{"compound": "tin(IV) oxide", "space_group": "P3121", "method": "r2SCAN meta-GGA", "formation energy [eV/atom]": -1.45, "lab value": "SnO2 (P42/mnm): formation enthalpy -579 kJ/mol (298 K)"}
{"compound": "Ga6AlInN8", "space_group": "Cm", "method": "mBJ", "electron effective mass [m_e]": 0.24}
{"compound": "CdZnSe2", "space_group": "R3m", "system": "(11-20)-oriented surface, film thickness 8.3 Å", "method": "DFT (PBEsol)", "ionization potential [eV]": 5.73}
{"compound": "Hf3SnO8", "space_group": "Immm", "system": "Al substituting for Hf (site 1 of 2), 1 in 6", "method": "r2SCAN meta-GGA", "lattice constant a [Å]": 6.342, "lattice constant b [Å]": 6.726, "lattice constant c [Å]": 6.759, "mean distance from the doped site to its 6 nearest neighbours [Å]": 1.965, "change in volume per atom [%]": -2.786}
{"compound": "B20 manganese monogermanide", "system": "(001)-oriented surface, film thickness 6.9 Å", "method": "DFT-LDA", "magnetic moment [μB/atom]": 0.88}
{"compound": "NaLuS2", "space_group": "R-3m", "system": "neutral S interstitial, 28-atom cell", "method": "DFT (PBE)", "largest shift of a host atom [Å]": 1.029}
{"compound": "ZrWC2", "space_group": "P-6m2", "method": "PET-OMAD-S (machine-learned potential)", "volume [Å³/atom]": 11.6}
{"compound": "gallium bismide", "system": "(110) slab, approx. thickness 11 Å, P instead of the outermost Bi", "method": "DFT (PBEsol)", "remark": "doubtful", "density of states within about 0.2 eV of the Fermi level [states/eV per atom]": 0.144}